Simulation summary

MnRh3Pt12 (space group P4/mmm) / DFT (r2SCAN) / net magnetic moment μ 0.02 μB per atom
Sr2Ca6Pt (space group Fm-3m, cubic) / DFT (r2SCAN) / abs. cross section per particle volume (small sphere in water, 400–700 nm) 66 μm²/μm³ / abs. cross section per particle volume (small sphere in water, 700–1350 nm) 7.1 μm²/μm³